DFT results

An N atom (bonded to N) of intact adsorbed N2 on clean Rh(111) (areal coverage of 1.01 per square nanometer) was studied in RPBE ΔSCF on r2SCAN+rVV10 geometries (remark: not checked against measurements), where its N 1s core-electron binding energy shift (ΔCEBE) from N-bound N in N2 vapor, vacuum-referenced by adding the adsorbate-free surface's work function equals -5.90 eV.